Simulation summary

Y2Cu2Ge [Cmmm] | PBEsol | V/N: 19 Å3/atom